Calculated properties

An O atom (neighbours Ga at 1.82 Å (which has 4 O), Zn at 1.87 Å (4 O), Zn at 1.98 Å (4 O); 2.62 Å from the defect) at interstitial H (charge 0; as H on metal; nearest metals Zn at 1.8 Å, Zn at 1.8 Å, Zn at 3.4 Å, Zn at 3.4 Å and Ga at 3.5 Å) in underdense amorphous InGaZnO4 of density 5.53 g/cm³ was studied in DFT-r2SCAN (remark: a learned potential made the glass; this form is never the stable one in HSE06), where its ¹⁷O isotropic hfcc equals -24.2 MHz, its ¹⁷O hyperfine coupling Axx (smallest-magnitude principal value) equals -10.4 MHz, its ¹⁷O hyperfine coupling Ayy (intermediate-magnitude principal value) equals -10.6 MHz and its ¹⁷O hyperfine principal value (largest in magnitude) equals -51.6 MHz.